First-principles data

MACE-MPA-0 (machine-learned potential) gives B1 Ga1 In1 N3 (space group Cm) a volume per atom of 11 Å^3/atom.

DFT (PBEsol) predicts that Mg1 Pb2 Se2 Te1 (space group P-3m1) (+0.8% uniaxial strain along [0001]) has a volume per atom of 27 Å^3/atom.

PET-MAD-S 1.6 (machine-learned potential) gives B2 ruthenium monosilicide (-3% uniaxial strain along [001]) a min. optical phonon freq. at Γ (imag. as negative) of 260.3 cm⁻¹.

DFT (PBEsol) predicts that Pb2ZrTiO6 (PZT 50/50) (space group R3m) has an εs of 140. Experiment gives PbZr0.5Ti0.5O3 (alloy) a static permittivity of 1800.